DFT results

Q: What does Quantum ESPRESSO (PBE, charged gate) give for Cl/Si1Ge2Si1/Br (ε = +2%, ne = 2.5×10¹³ cm⁻²)?
A: The ΔEg (Stark) is -45 meV, the voltage on the gate is 1.59 V and the capacitance-equivalent thickness t_CET is 1.59 nm.

Task: estimate the DFT code (LDA, charged gate) result for CN/Si5/F under 1% tensile strain at an electron concentration of 1.8×10¹³ cm⁻².
Answer: ΔEg (Stark) -111 meV and capacitance-equivalent thickness t_CET 1.78 nm